DFT results

VTa₂N₅ [Cmcm], (110) surface
functional: DFT-r2SCAN
VBM depth below vacuum: 5.78 eV

Ni6Sc2O9 [P-31m], (2-1-12) surface
functional: DFT-r2SCAN
VBM depth below vacuum: 4.74 eV